Calculated properties

According to r2SCAN meta-GGA, Ni6PSn2 [#189] has an electronic DOS in a window of about ±0.4 eV centered on the Fermi energy of 0.301 states/eV per atom.